harmonic transition-state theory on rev-vdW-DF2 run on the reaction CH3C(O)CC(CH3)O* → CH3C(C)O* + CH3CO* on Ru/Si-terminated CsCl-type RuSi(110) (remark: this method missed its lab check on barriers) finished: lg(k_fwd/s⁻¹) at 200 °C = 2.0, lg(k_fwd/s⁻¹) at 300 °C = 3.8, lg(k_fwd/s⁻¹) at 400 °C = 5.0, log₁₀(k_−1/s⁻¹), reverse step, per site with θ = 1 for each reacting adsorbate, T = 300 °C = 7.1